Simulation summary

At the HSE06 level, a P_{O} center in m-hafnium oxide (O site with CN = 3, charge q = +5, P off-site after optimization, akin to a close interstitial–vacancy pair) shows a distance from P to Hf (the 3rd nearest Hf among the neighbors of P and of its starting site) of 2.83 Å, a stretching force constant between P and Hf (the 3rd nearest Hf among the neighbors of P and of its starting site) of 6.0 eV/Å², a distance from P to O (the 5th nearest O among the neighbors of P and of its starting site) of 3.05 Å and a stretching force constant between P and O (the 5th nearest O among the neighbors of P and of its starting site) of 0.0 eV/Å².